Formula, Space group, Theory, Result
AuCl3, P21/c, r2SCAN+rVV10 shifted to the HSE06 gap, "n (E ∥ b, λ = 589 nm) 2.11; refractive index at 589 nm nearly normal to the ab plane 2.53; refractive index at 589 nm for light polarized at 4° to a 2.62"
orthorhombic SrAgAsO4, Cmcm, r2SCAN shifted to the HSE06 gap, "refractive index along the a axis at 589 nm 1.80; n (E ∥ b, λ = 589 nm) 1.84; n (E ∥ c, λ = 589 nm) 1.85"